GGA-PBEsol predicts that CrSr₂BaF₈ (P1̄) (remark: without LO-TO splitting) has a top zone-centre optical mode of 486 cm-1.

GGA-PBEsol predicts that Zr2AlSi2 (C2/c) (remark: without LO-TO splitting) has a top zone-centre optical mode of 442 cm-1.

GGA-PBEsol gives Al₂ZnSc₂ (P4/mbm) (remark: without LO-TO splitting) a top zone-centre optical mode of 386 cm-1.

SevenNet-0+D3(BJ) (machine-learned potential) gives Zn₂Hg₃Te₅ (R3m) (remark: without LO-TO splitting) a top zone-centre optical mode of 167 cm-1.

GGA-PBEsol gives Ti₄HfN₄ (I4/m) (remark: without LO-TO splitting) a top zone-centre optical mode of 589 cm-1.

SevenNet-l3i5 (machine-learned potential) gives Hf2V2C3 (C2/m) (remark: without LO-TO splitting) a top zone-centre optical mode of 716 cm-1.

Stillinger-Weber (force field) gives Zn₄CdS₅ (Imm2) (remark: without LO-TO splitting) a top zone-centre optical mode of 465 cm-1.

PET-MAD-S 1.6+D3(BJ) (machine-learned potential) gives W2S3Te (C2/m) (remark: without LO-TO splitting) a top zone-centre optical mode of 409 cm-1.